Formula	Space group	Method	D(E) averaged from about 0.2 eV below to about 0.2 eV above E<sub>F</sub> [states/eV per atom]	⟨v<sub>F</sub>⟩ [10⁵ m/s]
TiTaC<sub>2</sub>	P4/mmm, #123	GGA-PBE	0.292	6.890